{"formula": "reaction ZrCpCl2* → ZrCpCl* + Cl* on Si-terminated ZrSi2(021) (axes c < a < b)", "xc": "rev-vdW-DF2", "Zr-Cl distance in the transition state (breaking bond) [Å]": 3.54, "magnitude of the transition state's imaginary frequency (rigid slab) [cm-1]": 103, "net Bader charge on the adsorbate in the transition state [e]": -0.14, "zero-point correction to the forward barrier [eV]": -0.02}